Computed values

GGA-PBEsol predicts that a (0001) film of Mg3YCu3 (about 9 Å thick (on the ordered crystal's own axes), with Li for the outermost Mg) has a mean nearest-neighbour distance of 2.569 Å, a height difference Δz between the highest and lowest atoms of 6.997 Å and a substituent–host NN distance in the slab of 2.613 Å.

r²SCAN predicts that a 2D sheet of CoSb2F12 (P-1) (2 ML) has a largest local magnetic moment (spin contribution) of 2.711 μ_B.